Simulation summary

Formula	Symmetry	System	Functional	Result
monoclinic ordered Ta0.5Nb0.5P	Pc, no. 7	+1.5% biaxial (001) strain at constant perpendicular cell length	PBEsol	mean nearest-neighbour distance 2.535 Å; d_min(Nb–first shell) 2.534 Å; longest Nb bond length in the first coordination shell 2.556 Å
monoclinic Sn4S5SeTe2	Cm, no. 8	+4.5% biaxial (010) strain at constant perpendicular cell length	PBEsol	mean nearest-neighbour distance 2.658 Å; d_min(Se–first shell) 2.698 Å; longest Se bond length in the first coordination shell 2.737 Å
orthorhombic HgCs2GeCl6	Amm2, no. 38	ε = +1.5% along [001], all other strain components zero	PBEsol	mean nearest-neighbour distance 2.767 Å; d_min(Cl–first shell) 2.381 Å; longest Cl bond length in the first coordination shell 2.676 Å
rhombohedral AlNi	R-3m, no. 166	+4.5% biaxial (0001) strain at constant perpendicular cell length	PBEsol	mean nearest-neighbour distance 2.526 Å; d_min(Al–first shell) 2.526 Å; longest Al bond length in the first coordination shell 2.822 Å
SnSSe	-	nanosheet, biaxial in-plane strain ε = +2%	PBEsol	mean nearest-neighbour distance 2.638 Å; separation of the outermost nuclei along the surface normal 3.187 Å; d_min(Sn–first shell) 2.600 Å; longest Sn bond length in the first coordination shell 2.711 Å
InBP2	R3m	+3% biaxial strain in the (10-10) plane, other dimensions held	PBE	mean nearest-neighbour distance 2.201 Å; d_min(In–first shell) 2.484 Å; longest In bond length in the first coordination shell 2.648 Å
orthorhombic ordered In0.75Ga0.25P	Amm2, no. 38	applied [100]–[010] shear of +2.25%	PBEsol	mean nearest-neighbour distance 2.453 Å; d_min(P–first shell) 2.389 Å; longest P bond length in the first coordination shell 2.563 Å
orthorhombic LiCs2SbBr6	Amm2, no. 38	applied [001]–[100] shear of +2.25%	PBE	mean nearest-neighbour distance 2.923 Å; d_min(Li–first shell) 2.788 Å; longest Li bond length in the first coordination shell 3.231 Å